Simulation summary

## the reaction N2H4* + O* → NH2NH* + OH* on Ru(0001) precovered with 5.9 O per nm², 1.02 nm² cell
harmonic transition-state theory on r2SCAN+rVV10//rev-vdW-DF2 results
remark: the same calculation in rev-vdW-DF2 missed its lab check on clean surfaces' barriers; a lower minimum lies just before the saddle
log10 of the site-normalized forward rate constant in s⁻¹ at unit coverages, 200 °C: 10.3
log10 of the site-normalized forward rate constant in s⁻¹ at unit coverages, 300 °C: 10.6
log10 of the site-normalized forward rate constant in s⁻¹ at unit coverages, 400 °C: 10.8